We ran HSE06+D3 on ZnCdTe$_2$ (I$\bar{4}$2d, tetragonal) and found that its net spin moment is 0.00 μ_B/atom.